| formula | space group | theory | result |
|---|---|---|---|
| CaAl2Si6O16 | P1 | r2SCAN | zz component of the Ca electric-field-gradient tensor in its principal axis system 4.49 ×10²¹ V/m²; calcium electric field gradient (EFG) asymmetry parameter 0.30; absolute value of the nuclear quadrupole coupling constant of calcium 4.43 MHz; highest pure quadrupole resonance frequency of calcium 0.940 MHz |
| Nb2O3F3 | R-3m | r2SCAN | Nb–O nearest-neighbor distance 1.88 Å; Nb–F nearest-neighbor distance 2.10 Å |
| monoclinic Fe5Ni7 | C2/m | r2SCAN | mean atomic volume 11.1 Å^3/atom |
| RbVO2(SO4)·3H2O | P21 | r2SCAN | hole effective mass along the b axis 28 mₑ; hole eff. mass (a direction) 33 mₑ |